Computed values

Within r2SCAN+rVV10, the band of the C-H stretch of CH2 bonded to C and N (the higher in wavenumber of 2 such; one mode per cell) at the reacting site after the step O-H* + Hf(NEtMe)4 → O-Hf(NEtMe)3* + HNEtMe on Si(100)-(2×1) with 0.5 ML OH and 0.5 ML H (one of each on every dimer, OH all on one side of the row) (1.2 nm² cell) (remark: the product may have lower forms) is found to have a harmonic frequency of 3023 1/cm, a band position with Morse anharmonic correction of 2885 1/cm and an ω_harm (D in place of H) of 2236 1/cm.
The band of the skeletal bend at N bonded to two C and Hf (mixed with the skeletal bend at Hf bonded to five N; the higher in wavenumber of 2 such; 2 modes per cell) at the reacting site after the step N-H* + Hf(NEtMe)4 → N-Hf(NEtMe)3* + HNEtMe on alpha-cristobalite SiO2 (101) surface carrying 4.9 × 10¹⁴ NH2/cm² (1.6 nm² cell) was studied in DFT-PBEsol (remark: such values missed their lab check in r2SCAN+rVV10; one of several forms of this termination; the product may have lower forms), where its intensity-weighted harmonic frequency ΣI_iω_i/ΣI_i equals 409 1/cm.